DFT results

behierite (BO₄Ta) | DFT (PBE) | magnetization M: 0.00 μB/atom
SrCaSe2 in I41/amd | HSE06 hybrid DFT | magnetization M: 0.00 μB/atom